PBEsol on HSE06 geometries gives the complex formed by substitutional strontium on the hafnium site and substitutional strontium on the hafnium site in o-HfO₂ (Pca2₁) (charge 0, spin 1, about C1 symmetry, nucleus: Sr with 8 O at 2.32 to 3.02 Å, part of the defect, 2.32 Å from the atom with the most spin) (remark: the electron may be partly the host's own; the isotropic part lacks core polarization) an isotropic ⁸⁷Sr hyperfine coupling constant of -7.80 MHz and a ⁸⁷Sr anisotropic hyperfine coupling b (A∥ = a + 2b) of -3.49 MHz.